Computed values

Crystal	Space group	Case	Functional	Remark	ΔEf (q = +2, EF = E_VBM) at a hydrostatic volume change ΔV/V0 = -1.5% [meV]	ΔEf (q = +2, EF = E_VBM) at a hydrostatic volume change ΔV/V0 = +1.5% [meV]	Strain-induced shift in formation energy under -2% in-plane biaxial strain on (001), q = +2, EF = E_VBM [meV]	Strain-induced shift in formation energy under +2% in-plane biaxial strain on (001), q = +2, EF = E_VBM [meV]	ΔEf (q = +2, EF = E_VBM) at -1% strain under uniaxial stress along [100] [meV]	ΔEf (q = +2, EF = E_VBM) at +1% strain under uniaxial stress along [100] [meV]
monoclinic ZrO2	P21/c	Ga on Zr's site next to a vacancy of O, in its lowest form at each charge	HSE06	the supercell may bias an open shell's anisotropy; not checked against measurements	-49	5	-320	18	-46	37